crystal; space group; method; root mean square displacement (RMSD) of Co along the crystallographic a axis at 298 K [Å]; root-mean-square displacement of cobalt atoms along b at 298 K [Å]; rms displacement of Co along c at 298 K [Å]; root mean square displacement (RMSD) of B along the crystallographic a axis at 298 K [Å]; root-mean-square displacement of boron atoms along b at 298 K [Å]; rms displacement of B along c at 298 K [Å]
orthorhombic Co3(BO3)2 (cobalt orthoborate); P21212; r2SCAN+U; 0.073; 0.073; 0.074; 0.065; 0.073; 0.073